{"formula": "Mg2RhGe2", "sg": "P4/mbm, #127", "xc": "r²SCAN", "unscreened Drude plasma frequency ħω_p [eV]": 3.66, "unscreened plasma energy (minimum over polarisation directions) [eV]": 2.99, "energy of the lowest-lying plasmon [eV]": 15.97, "solar absorptance at zero transmittance [%]": 52, "daylight transmission at 10 nm thickness [%]": 25, "width of the hyperbolic region [eV]": 0.18}